| crystal | space group | case | method | remark | result |
|---|---|---|---|---|---|
| α-quartz SiO2 | - | V_O–C_Si pair, ground-state configuration in each charge state | r2SCAN | depends on the cell's size; one charge would lose its carrier to a band; not checked against measurements | rate of change with pressure of ET − EV for the (-1/-2) level 89 meV/GPa; pressure coefficient of the energy separation from the (-1/-2) level up to the CBM 4 meV/GPa |
| rhombohedral LaAlO3 | R-3c | H_i, ground-state configuration in each charge state | DD-r²SCAN | rough, as the host's stress is far from linear; not checked against measurements | rate of change with pressure of ET − EV for the (+1/-1) level 7 meV/GPa; pressure coefficient of the energy separation from the (+1/-1) level up to the CBM -15 meV/GPa |